Computed values

amorphous InGaZnO4 of low density (5.24 g/cm³), O atom (bonded to 3 In and 1 Ga at 2.08 to 2.17 Å), defect-free, quenched sample 7 by r2SCAN with semicore states (remark: such values missed their lab check; a learned potential made the glass) -> nuclear quadrupole coupling constant C_Q of ¹⁷O -2.62 MHz
amorphous In-Ga-Zn-O (In:Ga:Zn = 1:1:4), O atom (bonded to 2 Ga and 1 Zn; 3.66 Å from the defect) at an O vacancy (charge +2; the missing O was bonded to 1 In, 1 Ga and 2 Zn; nearest metals Zn at 1.7 Å, Zn at 2.1 Å, Ga at 2.3 Å, In at 2.7 Å and Zn at 3.1 Å) by LAK on r2SCAN geometries (remark: such values missed their lab check; a learned potential made the glass) -> nuclear quadrupole coupling constant C_Q of ¹⁷O 5.12 MHz
amorphous In-Ga-Zn-O (In:Ga:Zn = 10:1:1), O atom (bonded to 3 In; 2.88 Å from the defect) at an O vacancy holding one H (charge -1; as H on metal; the missing O was bonded to 3 In; nearest metals In at 2.1 Å, In at 2.1 Å, In at 3.1 Å, In at 3.6 Å and Ga at 3.7 Å) by r2SCAN (remark: such values missed their lab check; a learned potential made the glass; it may ionize in a larger cell; metals trap two of the electrons, and in HSE06 such forms are almost never as stable as charge +1; includes a lasting rearrangement of the glass) -> nuclear quadrupole coupling constant C_Q of ¹⁷O 6.20 MHz, electric-field-gradient (EFG) asymmetry η 0.86
amorphous In-Ga-O with In:Ga = 1:1, O atom (bonded to 1 In and 2 Ga; 3.33 Å from the defect) at an O vacancy (charge +2; the missing O was bonded to 2 In and 1 Ga; nearest metals In at 2.1 Å, In at 2.4 Å, Ga at 2.6 Å, Ga at 3.6 Å and In at 3.7 Å) by HSE06 on r2SCAN geometries (remark: such values missed their lab check; a learned potential made the glass; includes a lasting rearrangement of the glass) -> nuclear quadrupole coupling constant C_Q of ¹⁷O 6.44 MHz
amorphous In-Ga-Zn oxide (In:Ga:Zn = 5:1:3), O atom (bonded to 2 In and 2 Zn; 3.43 Å from the defect) at an O vacancy (charge +2; the missing O was bonded to 2 In and 1 Zn; nearest metals Zn at 2.2 Å, In at 2.3 Å, In at 2.7 Å, Zn at 3.2 Å and In at 3.3 Å) by r2SCAN (remark: such values missed their lab check; a learned potential made the glass; the sign means little, as η is near 1) -> nuclear quadrupole coupling constant C_Q of ¹⁷O -1.99 MHz, electric-field-gradient (EFG) asymmetry η 0.92
amorphous In-Ga-Zn-O (In:Ga:Zn = 1:2:1), O atom (bonded to 3 Ga; 3.09 Å from the defect) at interstitial H (charge -1; as a hydroxyl; nearest metals Zn at 2.4 Å, Ga at 2.5 Å, Zn at 2.6 Å, Ga at 2.7 Å and Zn at 2.7 Å) by LAK on r2SCAN geometries (remark: such values missed their lab check; a learned potential made the glass; it may ionize in a larger cell; metals trap two of the electrons, and in HSE06 such forms are almost never as stable as charge +1) -> nuclear quadrupole coupling constant C_Q of ¹⁷O 4.94 MHz
am-In2O3, O atom (bonded to 3 In; 3.05 Å from the defect) at an O vacancy (charge 0; the missing O was bonded to 3 In; nearest metals In at 1.7 Å, In at 2.0 Å, In at 2.6 Å, In at 3.8 Å and In at 3.8 Å) by HSE06 on r2SCAN geometries (remark: such values missed their lab check; a learned potential made the glass; it may ionize in a larger cell) -> nuclear quadrupole coupling constant C_Q of ¹⁷O 6.13 MHz
amorphous In-Ga-Zn-O (In:Ga:Zn = 3:1:2), O atom (bonded to 3 In and 1 Zn; 4.00 Å from the defect) at an O vacancy (charge +2; the missing O was bonded to 2 In and 1 Ga; nearest metals In at 2.2 Å, In at 2.5 Å, Ga at 3.0 Å, Ga at 3.1 Å and In at 3.3 Å) by r2SCAN (remark: such values missed their lab check; a learned potential made the glass; includes a lasting rearrangement of the glass) -> nuclear quadrupole coupling constant C_Q of ¹⁷O 1.90 MHz, electric-field-gradient (EFG) asymmetry η 0.73
amorphous Ga2O3, O atom (bonded to 3 Ga at 1.85 to 1.96 Å), defect-free, quenched sample 1 by HSE06 on r2SCAN geometries (remark: such values missed their lab check; a learned potential made the glass) -> nuclear quadrupole coupling constant C_Q of ¹⁷O 6.10 MHz
amorphous In-Ga-Zn-O (In:Ga:Zn = 2:1:1), O atom (bonded to 3 In and 1 Zn at 2.04 to 2.23 Å), quenched, defect-free, sample ID 6 by r2SCAN with semicore states (remark: such values missed their lab check; a learned potential made the glass) -> nuclear quadrupole coupling constant C_Q of ¹⁷O -1.79 MHz
amorphous Ga-Zn-O with Ga:Zn = 5:1, O atom (bonded to 3 Ga; 3.62 Å from the defect) at an O vacancy (charge +2; the missing O was bonded to 4 Ga; nearest metals Ga at 1.9 Å, Ga at 2.1 Å, Ga at 2.2 Å, Ga at 2.4 Å and Ga at 3.6 Å) by LAK on r2SCAN geometries (remark: such values missed their lab check; a learned potential made the glass) -> nuclear quadrupole coupling constant C_Q of ¹⁷O 5.45 MHz